DFT results

formula & symmetry & functional & remark & energy of formation [eV/atom] \\
\hline
Cu2CdSnSeTe3 & Aem2, no. 39 & MACE-MPA-0 (machine-learned potential) & - & -0.27 \\
RbGaHf2O6 & P4/mmm & MACE-MPA-0 (machine-learned potential) & - & -2.81 \\
Cs2AsGeH & P21/m & r²SCAN+rVV10 & - & -0.42 \\
Nb6AgPd3 & Amm2, no. 38 & r²SCAN+SOC & - & -0.17 \\
Ba6Pd5O15 & R32, no. 155 & DFT (PBEsol) & - & -1.68 \\
LiBi & P63/mmc & r2SCAN meta-GGA & - & -0.21 \\
Mg4Ag3Ge & R-3m, no. 166 & DFT (PBEsol) & - & -0.21 \\
Ag2CdGeS3Te & Pc & PET-OMAD-S (machine-learned potential) & - & -0.27 \\
Ni4PdAl3 & P4/mmm & r2SCAN meta-GGA & - & -0.58 \\
BiOF & P3m1, no. 156 & SevenNet-l3i5+D3(BJ) (machine-learned potential) & - & -1.65 \\
SrMg2Hg6 & Immm, no. 71 & DFT (PBEsol) & - & -0.32 \\
In2Ga5Bi7 & R3m, no. 160 & DFT-LDA & doubtful: it includes the strain energy of another functional's geometry & 0.07 \\
Lu2ZrTaN4 & P2/m, no. 10 & SevenNet-0 (machine-learned potential) & - & -1.67 \\
VS3 & Cmcm, no. 63 & vdW-DF-C09 & not the ground state; doubtful: it includes the strain energy of another functional's geometry & -1.01 \\
BaHg4Sb2 & C2/m, no. 12 & DFT (PBEsol) & - & -0.31 \\
Ru2Co2Cu & I4mm, no. 107 & r2SCAN meta-GGA & doubtful & 0.25 \\
TaCo4Au & F-43m, no. 216 & TM & doubtful & -0.09 \\
YZnSn & P63/mmc, no. 194 & DFT-LDA & doubtful: it includes the strain energy of another functional's geometry & -0.65 \\
CaAgTeI & R-3m & PET-MAD-S 1.6+D3(BJ) (machine-learned potential) & - & -1.30 \\
Ca2Rh2Zn & Immm & r2SCAN meta-GGA & - & -0.49 \\
KHgH3 & Pm-3m, no. 221 & RPA@r²SCAN & - & 0.15 \\
V5P6 & Cmmm, no. 65 & DFT (PBEsol) & - & -0.39 \\
CeZnCd & P63/mmc, no. 194 & HSE06 hybrid DFT & doubtful: it includes the strain energy of another functional's geometry & -0.33 \\
La8Sb2Te4SeS & C2/m, no. 12 & HSE06 hybrid DFT & - & -1.86 \\
LiHg2TlS4 & I-42m, no. 121 & SevenNet-0+D3(BJ) (machine-learned potential) & - & -0.45 \\
Ca4CdSn2 & R-3m, no. 166 & MS1 & doubtful: it includes the strain energy of another functional's geometry & -0.58 \\
Ti3Ni4Ge4 & Immm, no. 71 & PET-OMat-S (machine-learned potential) & - & -0.56 \\
cubic perovskite CaNbO3 & Pm-3m & SCAN+rVV10 & - & -3.08 \\
TiVSnS6 & R3, no. 146 & DFT (PBEsol) & doubtful: it includes the strain energy of another functional's geometry & -0.81 \\
La4Y4SnGe3O2 & Amm2 & MACE-MPA-0 (machine-learned potential) & - & -1.46 \\
Ba4Co2AuZn & P-6m2 & HSE06 hybrid DFT & doubtful: it includes the strain energy of another functional's geometry & -0.04 \\
Nb6NiPt & Pm-3, no. 200 & PET-OMat-S (machine-learned potential) & - & -0.25 \\